First-principles data

α-cristobalite SiO2(101) with 4.9 NH2 per 100 Å², etch step (*O)3SiF + H2O(g) → (*O)2SiF(OH) + *OH (H2O breaking the Si-O back bond), in-plane cell area of 1.63 nm² | transition-state theory on HSE06-D3(BJ)//r2SCAN+rVV10 with a ωB97M-V cluster correction (remark: r2SCAN+rVV10 missed its lab check on barriers; the surface is metastable, as it has a lower form) | log10 of the rate of crossing the barrier in s⁻¹ (from the gas at 1 Torr, per free site, 25 °C) -15.2 | log10 of the rate of crossing the barrier in s⁻¹ (from the gas at 1 Torr, per free site, 250 °C) -8.1 | log10 of the rate of crossing the barrier in s⁻¹ (from the gas at 1 Torr, per free site, 600 °C) -4.2 | log10 of the rate constant of crossing the barrier in s⁻¹ (from the adsorbed state, 25 °C) -12.1 | log10 of the rate constant of crossing the barrier in s⁻¹ (from the adsorbed state, 250 °C) -2.0 | log10 of the rate constant of crossing the barrier in s⁻¹ (from the adsorbed state, 600 °C) 3.4